Simulation summary

SiHCl2 adsorbed on Ni/Si-terminated NiSi(111) precovered with 1.9 dmap per nm², 1.54 nm² cell, dmap: 1-dimethylamino-2-propoxide | RPBE//rev-vdW-DF2 (remark: the same calculation in rev-vdW-DF2 missed its lab check on clean surfaces; the layer has a lower arrangement that the search missed; the clean surface's cell may differ in width) | change in adsorption energy relative to the clean surface (positive = weaker binding): -0.17 eV
hexagonal boron nitride, B_N–Mg_B center, at the measured lattice, charge +3, atom: Mg with 3 N at 2.11 to 2.19 Å and 4 B at 2.36 to 2.57 Å, part of the defect | r2SCAN | ground-state q_Bader(Mg): 1.65 e
one excess Mo atom in organosilicate low-k dielectric (SiCOH) with 1/4 of bridges as CH2, 0 charge state, average over supercells | PBEsol on r²SCAN geometries (remark: not checked against measurements; the glass is a bond-switching model; a lower path may be missing) | Em (10 Å, from lowest-energy site): 2.39 eV
sinoite (disilicon dinitride oxide), Al_Si–O_N center, charge +1, spin 1/2, about C1 symmetry, nucleus: N with 2 Si at 1.76 to 1.78 Å and 1 Al at 1.90 Å, with the most spin | r²SCAN on HSE06 geometries | ¹⁴N quadrupole coupling constant e²qQ/h: 3.01 MHz | N↑ − N↓ in the atom's Voronoi cell: 0.596 electrons
CoSi(001)/TiN(111)/CoSi(001) junction with B20 CoSi leads and 7 atomic planes of N-terminated rock-salt TiN, bottom/middle/top, surface cell ratio 5:12:5, ε_max = 2.4%, in-plane rotation of close-packed rows between adjacent crystals 7° (lower interface), 7° (upper interface) | PBEsol (remark: the same calculation in r2SCAN missed its lab check; an idealized interface) | work of adhesion between the lower CoSi and the TiN: 2.18 J/m^2
ZrSiO4 in I41/amd, La on Zr's site next to N on O's site, in its lowest form at each charge | DD-r²SCAN (remark: the spin is unsure; not checked against measurements) | relaxation volume in charge state 0: 19.9 Å³
bare W(110), band of the bend of CH bonded to two C and W (the 6th highest in wavenumber of 7 such; one mode per cell) at the reacting site after the step aniline → NHPh* + H* (aniline dissociates at a bond to H), 1.1 nm² cell | PBEsol (remark: such values missed their lab check in r2SCAN+rVV10; the product may have lower forms) | ω_harm: 761 cm⁻¹
V_O near the a-SiO2/1L-MoS2 interface, 8.0 Å into the amorphous SiO2 from interface 1, total charge +1, reaction: Si-H-Si → Si-Si + H on a nearby anion | r²SCAN+rVV10 + harmonic transition-state theory (remark: one path at one site in one model; may include a change elsewhere in the stack; only H's modes are counted; no tunnelling; not checked against measurements) | ratio of forward rate constants for H and D, kf(H)/kf(D), at 125 °C: 1.9 | ratio of forward rate constants for H and D, kf(H)/kf(D), at 400 °C: 1.6
reaction 2 Ni(acac)2(g) + 7 AlH3(N(CH3)3)(g) → Ni2Al3(s) + 4 AlH2(acac)(g) + 7 N(CH3)3(g) + 13/2 H2(g), acac: acetylacetonate | optB88-vdW//rev-vdW-DF2 (remark: this method missed its lab check, putting depositions too far uphill) | reaction energy from total electronic energies: -7.66 eV | Gibbs free energy of reaction at 200 °C and 1 bar partial pressure of each gas: -13.37 eV | Gibbs free energy of reaction at 300 °C and 1 bar partial pressure of each gas: -14.45 eV | Gibbs free energy of reaction at 400 °C and 1 bar partial pressure of each gas: -15.55 eV
amorphous oxide of In and Ga in the atomic ratio 1:1, O atom (bonded to 1 In and 2 Ga; 3.57 Å from the defect) at interstitial H (charge -1; as a hydroxyl; nearest metals In at 2.4 Å, Ga at 2.4 Å, Ga at 2.5 Å, Ga at 2.8 Å and Ga at 3.1 Å) | HSE06 on r²SCAN geometries (remark: such values missed their lab check; a learned potential made the glass; it may ionize in a larger cell; metals trap two of the electrons, and in HSE06 such forms are almost never as stable as charge +1) | ¹⁷O quadrupolar coupling constant C_Q: 5.34 MHz
(100)-oriented t-Hf0.5Zr0.5O2 (P42/nmc) between two platinum (110) electrodes shorted together, 8 cation planes thick, ordered alloy, clamped to the polar phase's lattice, pseudocubic indices, fourfold axis in the plane along the polar phase's long axis, fcc Pt strained to fit the film, abrupt single-domain model | r²SCAN+rVV10 (remark: not checked against measurements; the electrode is strained by up to 5.7%; an electrode reconstructed) | out-of-plane zero-field polarization of the structure at the film center, relative to cubic fluorite: 0.2 μC/cm² | mid-film electric displacement: 0.1 μC/cm² | out-of-plane strain ε33 at the film's midplane (reference: bulk at the same in-plane lattice): 0.4 %
Ag at the coincidence interface of Mo(110) with Ti(0001), most stable site, one solute atom per 1.05 nm², matched at 15:14 surface cells, rotated by 0.4°, Ti strained by 1.4% and -0.6% | r2SCAN (remark: an idealized interface, with no sites tried inside the Ti; the partner has distorted; a lower, rearranged form isn't counted) | d_min(Ag-Ti) at the Ag solute: 2.74 Å | d_min(Ag-Mo) at the Ag solute: 2.81 Å | local magnetic moment of the Ag solute from Hirshfeld analysis: 0.00 μB | site volume of the Ag solute from Voronoi tessellation: 17.1 Å³
amorphous oxide of In and Ga in the atomic ratio 1:2, O atom (bonded to 3 Ga; 2.63 Å from the defect) at an O vacancy holding one H (charge -1; as H on metal; the missing O was bonded to 2 In and 2 Ga; nearest metals In at 1.8 Å, Ga at 2.0 Å, In at 2.1 Å, Ga at 2.5 Å and Ga at 3.7 Å) | r2SCAN (remark: not checked against measurements; a learned potential made the glass; metals trap two of the electrons, and in HSE06 such forms are almost never as stable as charge +1; without the cell's charged background, about 0.2 eV higher per unit of positive charge; with the core hole its sign may differ) | ΔEB(O 1s, initial state) with respect to the pristine-film O average: -0.12 eV | initial-state chemical shift of the O 1s XPS binding energy from the same atom's defect-free value: -0.13 eV
reaction SiI* + H* → HI* + Si* on Si/Ti-terminated Ti5Si3(0001) | harmonic transition-state theory on RPBE//rev-vdW-DF2 (remark: the program warned about an electronic state; a much lower path may exist; the path's real top is probably higher; only an estimate, as no saddle converged) | log10 of the site-normalized forward rate constant in s⁻¹ at unit coverages, 200 °C: -12.0 | log10 of the site-normalized forward rate constant in s⁻¹ at unit coverages, 300 °C: -7.4 | log10 of the site-normalized forward rate constant in s⁻¹ at unit coverages, 400 °C: -4.2 | log10 of the reverse rate constant in s⁻¹ at 300 °C, per site at unit coverages: 10.5
β-Si3N4(0001) surface with NH2 and NH densities of 6.0 and 6.0 nm⁻², then with 1.3 nm⁻² of HF added, recoil ejection of NH3 from the surface, NH3 launched outward along the normal with 0.4487 eV, all its atoms at one velocity, no covalent anchoring, N sitting 0.64 Å lower than the highest atom, cell area 1.50 nm², 0 K, one run | r²SCAN molecular dynamics (remark: may be off, as the trajectory didn't conserve energy well) | net spin moment inside the atomic spheres of the NH3 at 23.8 fs: 0.00 μB | net spin moment inside the atomic spheres of the NH3 at 49.3 fs: 0.00 μB | net spin moment inside the atomic spheres of the NH3 at 79.3 fs: 0.00 μB
the reaction Si3H8* → SiH3SiH2SiH2* + H* on Ni-terminated δ-Ni2Si(100) (axes b < a < c) precovered with 13.4 Si per nm², 1.05 nm² cell | harmonic transition-state theory on RPBE//rev-vdW-DF2 (remark: the surface itself rearranges; the reactant is unbound in this method, so this means little) | log10 of the forward rate coefficient in s⁻¹ at 200 °C: 5.4 | log10 of the forward rate coefficient in s⁻¹ at 300 °C: 6.5 | log10 of the forward rate coefficient in s⁻¹ at 400 °C: 7.3
α-cristobalite SiO2(101) slab bearing 4.9 single silanols (≡Si-OH) per square nanometer of surface, band of the O-H stretch of OH bonded to Si and Zr (one mode per cell) at the reacting site before the step Zr-O-H* + HfCl4 → Zr-O-HfCl3* + HCl (earlier: ZrCl4 binds at O-H and loses Cl as HCl, then H2O replaces the grafted group's Cl with OH, releasing HCl (three times)), cell covering 1.6 square nanometres | r²SCAN+rVV10 (remark: such values missed their lab check in r2SCAN+rVV10) | ω_harm: 3702 cm⁻¹ | ν_anh (Morse estimate): 3511 cm⁻¹ | harmonic freq. (deuterated, H → D): 2694 cm⁻¹
amorphous InGaZnO4 surface carrying 6.9 × 10¹⁴ OH/cm², band of the O-H stretch of hydrogen-bonded OH bonded to Ga and In (the lower in wavenumber of 2 such; one mode per cell) at the reacting site after the step O-H* + O-WF5* → (O)2WF4* + HF (earlier: WF6 binds at O-H and loses F as HF), cell covering 1.2 square nanometres | PBEsol (remark: such values missed their lab check in r2SCAN+rVV10; one small patch, and a learned potential made the glass; the product may have lower forms) | ω_harm: 2907 cm⁻¹
oxygen interstitial close to the amorphous Al2O3/amorphous InGa3Zn2O8 interface, 5.8 Å into the amorphous InGa3Zn2O8 from interface 1, bonded to 1 O at charge +2, bonded to 1 Ga + 2 In + 1 Zn at charge -2, Fermi level at the VBM of amorphous InGa3Zn2O8, against O2 molecules | HISS (remark: one site in one model; the defect moves or rebonds away from this site; its depth differs with its charge; not checked against measurements) | ΔHf (q = -1): 3.61 eV | ΔHf (q = -2): 5.17 eV
amorphous oxide of In and Ga in the atomic ratio 3:1, O atom (bonded to 3 In and 1 Ga; 2.63 Å from the defect) at an O vacancy holding one H (charge +1; as H on metal; the missing O was bonded to 3 In and 1 Ga; nearest metals In at 2.1 Å, Ga at 2.2 Å, In at 2.2 Å, In at 2.5 Å and In at 3.4 Å) | LAK on r²SCAN geometries (remark: such values missed their lab check; a learned potential made the glass) | ¹⁷O quadrupolar coupling constant C_Q: -2.18 MHz
aqueous reduction [WOCl(OH)2(H2O)2] + H⁺ + e⁻ → [WCl(OH)3(H2O)2] | r²SCAN-D4/SMD//B3LYP-D4 with no outer waters (remark: the same calculation in ωB97M-V/SMD missed its lab check; the method's mean absolute error on like measurements is 0.26 V) | standard potential E° vs. SHE: -0.86 V
Mg-substituted polar orthorhombic Hf0.5Zr0.5O2 with Mg on 6.25% of cation sites and 3.12% of the O sites vacant to compensate it, epitaxially strained to the (111) plane of the polar phase at -2% biaxial strain, in its own lowest-energy orientation, single Hf15Zr15Mg2O62 SQS | HSE06 on r²SCAN+rVV10 geometries (remark: not checked against measurements) | highest occupied level relative to that of the polar Pca2_1 film, aligned at the anions: 0.00 eV | E_CBM − E_CBM(polar Pca21 film), aligned at the anions: 0.00 eV
hexagonal AlN (P63mc) with Ga substituting for 2.78% of the Al atoms (1.3×10²¹ cm⁻³), neutral dopants in a periodic supercell, undoped r2SCAN lattice parameters, without SOC | r2SCAN (remark: not checked against measurements) | relative conduction band velocity at EF assuming one electron per dopant (doped over undoped, with the dopant-array band-folding correction): 1 | spectral weight of the unfolded conduction band at the level corresponding to one electron per dopant: 96 % | Ga character of the conduction band at the Fermi level corresponding to one electron per dopant: 5.9 % | host CB weight on the substitution site before doping (at EF for one electron per dopant): 1.8 %
the second intermediate in the aqueous cleavage of the Ta-O bond of TaO(OH)2-OTaO(OH)2 (a cluster model of Ta2O5) by HF2⁻, 4 further explicit waters, etchant at 1 mol/L, a path on which the metal first binds the new group; at this point: with the bond whole and a new group other than water on the metal | ωB97M-V/SMD//B3LYP-D4 | Wiberg bond order between the central Ta and the leaving O: 1.01 | central Ta atomic charge (IAO): 2.04 e | leaving-oxygen IAO charge: -0.80 e
clean Ru(0001) surface, band of the W-C stretch of C bonded to O and W (2 modes per cell) at the reacting site before the step W(CO)5* → W(CO)4* + CO* (earlier: W(CO)6 dissociates at its bond to CO), cell covering 1.0 square nanometres | rev-vdW-DF2 (remark: such values missed their lab check in r2SCAN+rVV10) | harmonic band position averaged over modes with intensities as weights: 391 cm⁻¹
SiClI2* on Si-terminated HfSi(210) (cell axes b < c < a) | rev-vdW-DF2 (remark: some starts fell apart, so it may be short-lived) | shortest interfacial Si–Hf bond, adsorbate Si to surface Hf: 2.64 Å | shortest interfacial I–Hf bond, adsorbate I to surface Hf: 2.94 Å | intra-adsorbate Cl–Si bond length: 2.11 Å | longest Si-I bond length in the adsorbate: 2.75 Å
InF3(01-12) surface, reaction In* + THF(g) → In(THF)* at a top In atom (originally bonded to 6 F), simulation cell with a 1.17 nm² cross-section parallel to the surface | rev-vdW-DF2//r²SCAN+rVV10 (remark: not checked against measurements) | reaction energy of the ligand's uptake: -0.95 eV
slab of Si0.5Ge0.5(100) with OH and H bonded to the Si and Ge atoms of each dimer, respectively, on alternating sides of the row, etch step (*Ge)2(*GeH)Si(OH) + H2O(g) → (*Ge)(*GeH)Si(OH)2 + *GeH (H2O breaking the Si-Ge back bond), central Si with r(Si–O) = 1.66 Å and r(Si–Ge) = 2.38, 2.39, 2.46 Å before reaction, scissile bond 2.39 Å, A_cell = 1.22 nm² | transition-state theory on rev-vdW-DF2//r²SCAN+rVV10 (remark: r2SCAN+rVV10 missed its lab check on barriers; one random arrangement of the alloy) | log base 10 of the number of barrier crossings per second per open site from the gas at 25 °C and 1 Torr: -12.5 | log base 10 of the number of barrier crossings per second per open site from the gas at 250 °C and 1 Torr: -6.5 | log base 10 of the number of barrier crossings per second per open site from the gas at 600 °C and 1 Torr: -3.3 | log₁₀ of the surface reaction rate constant k (s⁻¹) from the adsorbed state at 25 °C: -11.5 | log₁₀ of the surface reaction rate constant k (s⁻¹) from the adsorbed state at 250 °C: -1.6 | log₁₀ of the surface reaction rate constant k (s⁻¹) from the adsorbed state at 600 °C: 3.6
monoclinic hafnium oxide in P2_1/c, S_O–Zr_Hf center, charge 0, on the O site with 3 Hf at 2.04 to 2.14 Å, atom: Hf with 6 O at 2.04 to 2.33 Å and 1 S at 2.37 Å, 2.4 Å from the defect | r2SCAN | ground-state q_Bader(Hf): 2.54 e | Δq_Bader(Hf) relative to the pristine bulk: -0.11 e
diamond-cubic Ge in Fd-3m, B on Ge's site next to Si on Ge's site, at the measured lattice, charge -1, C3v symmetry, local vibrational mode: the highest of 4, mainly a stretch of Si-B | r2SCAN | change in harmonic wavenumber when the defect's silicon-28 atom is replaced by silicon-30: -3.1 cm⁻¹ | ¹¹B→¹⁰B isotope shift of the harmonic frequency for the defect's B atom: 23.5 cm⁻¹
cubic SrTiO3 (Pm-3m) with La on 6.25% of the Sr sites (1.0×10²¹ cm⁻³), periodic array of neutral dopants, at the undoped r2SCAN lattice, no spin-orbit coupling | LAK on r²SCAN geometries (remark: the same calculation in HSE06 missed its lab check; forms that distort the whole host were lower) | rigid-band conductivity effective mass of the pure host at the same free-electron density: 0.769 m_e | bare plasma frequency ωp of the pristine host under rigid-band n-type doping to the same carrier density: 1.37 eV
clean α-Al2O3(0001), surface Al atom (bonded to 3 O, and to N of the adsorbate; 0.6 Å above the adsorbate-free surface's top heavy atom) beside the adsorbed product of the step NH3 → NH2* + H* (NH3 dissociates at a bond to H), θ = 0.73 nm⁻² | r²SCAN ΔSCF on r²SCAN+rVV10 geometries (remark: the product may have lower forms) | EB(Al 2p3/2) − EB(substrate Al 2p3/2): -0.61 eV | initial-state component of the Al 2p3/2 binding energy shift with respect to the substrate line: -1.11 eV | final-state contribution to the Al 2p3/2 core-level shift relative to the substrate peak: 0.50 eV